Within r²SCAN, CaDy₁₆HfSe₈S₁₉ (Cm) (gap: G0W0, wavelength: 589, thickness: 500) (remark: 4f levels left out) is found to have a calculated Kane energy of the transition across the least direct gap of 0.00 eV. Within r²SCAN, TaSiO₄ (C2/m) is found to have a calculated Kane energy of the transition across the least direct gap of 0.04 eV. Hf₈O₁₅ (P1) was studied in r²SCAN, where its calculated Kane energy of the transition across the least direct gap equals 0.04 eV. Within r2SCAN+rVV10, GaAsHI (P3m1) is found to have a calculated Kane energy of the transition across the least direct gap of 2.15 eV. Within r2SCAN+rVV10, Ge5As4P25 (C2) is found to have a calculated Kane energy of the transition across the least direct gap of 1.00 eV. RbSc₂TaO₆ (R3̄) (gap: HSE06, wavelength: 589, thickness: 500) was studied in r²SCAN, where its calculated Kane energy of the transition across the least direct gap equals 0.00 eV. Within r²SCAN, Mg₂ScAsSe₂ (P3m1) is found to have a calculated Kane energy of the transition across the least direct gap of 1.80 eV. Within r²SCAN, YSiHBrF₃ (P2/m) is found to have a calculated Kane energy of the transition across the least direct gap of 5.19 eV. CdMnO₃ (Pnma) was studied in r2SCAN+U, where its calculated Kane energy of the transition across the least direct gap equals 0.00 eV, its calculated height of the onset of absorption above the band gap equals 0.29 eV, its birefringence at 589 nm equals 0.200 and its refractive index at 589 nm equals 2.62. Cs2RbHf3Ge3SbO16 (Cm) (gap: HSE06, wavelength: 589, thickness: 500) was studied in r²SCAN, where its calculated Kane energy of the transition across the least direct gap equals 0.73 eV. Within r²SCAN, LaMgZnNbN₄ (P3₁) is found to have a calculated Kane energy of the transition across the least direct gap of 0.04 eV. Cs₃NaCuSiAs₃ (P6̄) was studied in r²SCAN, where its calculated Kane energy of the transition across the least direct gap equals 0.00 eV. Within r²SCAN, AlTa2O6 (P42/mnm) is found to have a calculated Kane energy of the transition across the least direct gap of 0.09 eV. Within r²SCAN, LiCa₃Mg₅P₅S (P3m1) (gap: G0W0, wavelength: 589, thickness: 500) is found to have a calculated Kane energy of the transition across the least direct gap of 0.00 eV. Within r²SCAN, ZnGa₄Se₅ (P3̄m1) is found to have a calculated Kane energy of the transition across the least direct gap of 2.70 eV. Within r2SCAN+U, Sm₂CuFeO₆ (P2₁/c) (remark: 4f levels left out) is found to have a calculated Kane energy of the transition across the least direct gap of 0.87 eV, a calculated height of the onset of absorption above the band gap of 0.23 eV, a birefringence at 589 nm of 0.149 and a refractive index at 589 nm of 1.79. Within r2SCAN+U, YCuO₃ (Pnma) is found to have a calculated Kane energy of the transition across the least direct gap of 0.00 eV, a calculated height of the onset of absorption above the band gap of 0.25 eV, a birefringence at 589 nm of 1.095 and a refractive index at 589 nm of 2.89. Within r²SCAN, Mg₂AsI₆Br (C2/m) is found to have a calculated Kane energy of the transition across the least direct gap of 1.44 eV. Within r²SCAN, aluminium antimonate (P2/c) is found to have a calculated Kane energy of the transition across the least direct gap of 1.35 eV. Within r2SCAN+rVV10, RbKAuSb (Pmmn) is found to have a calculated Kane energy of the transition across the least direct gap of 0.35 eV. FeCrO₃ (R3c) was studied in r2SCAN+U, where its calculated Kane energy of the transition across the least direct gap equals 0.04 eV, its calculated height of the onset of absorption above the band gap equals 0.05 eV, its birefringence at 589 nm equals 0.039 and its refractive index at 589 nm equals 2.78. beta-GaSe (P63/mmc) was studied in r²SCAN, where its calculated Kane energy of the transition across the least direct gap equals 3.26 eV. Within r²SCAN, Ti3O3N2 (Cmcm) is found to have a calculated Kane energy of the transition across the least direct gap of 1.08 eV. Within r²SCAN, LiLuMg₁₂Se₁₃S (P3m1) (gap: G0W0, wavelength: 589, thickness: 500) is found to have a calculated Kane energy of the transition across the least direct gap of 0.01 eV.